a-InGaZnO4 model prepared by cooling at 3 K/ps, In atom (bonded to 6 O at 2.10 to 2.52 Å), defect-free, quenched sample 4
functional: HSE06 on r2SCAN geometries
remark: such values missed their lab check, which had only other elements; a learned potential made the glass
¹¹⁵In nuclear quadrupole coupling constant (C_Q): 244 MHz